When tetradymite (Bi₂Te₂S) (sheared by +3.6% between the [112̄0] and [0001] axes) is calculated with rVV10 (remark: without LO-TO splitting), the maximum zone-center phonon frequency (no LO-TO splitting) is 185 cm⁻¹.

We ran r²SCAN on Ba₄SbI₄Cl (Immm) and found that its directional harmonic mean hole mass ⟨1/mh*⟩⁻¹ is 0.742 m0 and its maximum phonon frequency at Γ (simulation cell) is 127.6 cm⁻¹.

We ran r²SCAN on ordered AlAs₀.₅Sb₀.₅ (R3m) (under uniaxial strain of +1% in the [0001] direction) and found that its calculated bandgap is 0.87 eV.

When Na₂LiPb (F4̄3m) is calculated with r²SCAN+rVV10, the heat of formation is -0.22 eV per atom.

We ran DD-r²SCANH on Cd₃HgS₂Se₂ (R3m) (sheared by +2.25% between the [0001] and [112̄0] axes) and found that its calculated minimum direct band gap is 1.193 eV.

We ran BLYP on AgCu (I4₁/amd) and found that its volume is 16.0 A^3/atom.

When In₃Al₅P₆Sb₂ (R3m) is calculated with GGA-PBEsol (remark: without LO-TO splitting), the maximum zone-center phonon frequency (no LO-TO splitting) is 432 cm⁻¹.

When ellisite (Tl₃AsS₃) is calculated with GGA-PBEsol, the lowest ω_opt(Γ) (< 0 if imaginary) is 24.75 cm⁻¹.

We ran r²SCAN on InSnSb (P6₃mc) ([0001] axis strained by +2.4%, remaining dimensions unchanged) and found that its lowest ω_opt(Γ) (< 0 if imaginary) is 42.14 cm⁻¹.

When RhPt₂ (P3̄m1) is calculated with GGA-PBEsol, the density of states within about 0.2 eV of the Fermi energy is 1.779 states/eV per atom, the average electron speed at the Fermi level is 3.697 10⁵ m/s, the Voigt–Reuss–Hill shear modulus is 103.2 GPa, the Young's modulus (Voigt–Reuss–Hill average) is 277.0 GPa, the elastic stiffness constant C11 is 435.9 GPa and the elastic stiffness constant C12 is 231.6 GPa.

We ran HSE on LiCa₂AgBr₆ (R3) (under uniaxial strain of +1.5% in the [11̄00] direction) (remark: without LO-TO splitting) and found that its maximum zone-center phonon frequency (no LO-TO splitting) is 218 cm⁻¹.

We ran MS-B86bl on iron monosilicide (FeSi) (Pm3̄m) (remark: doubtful) and found that its average electron speed at the Fermi level is 2.044 10⁵ m/s.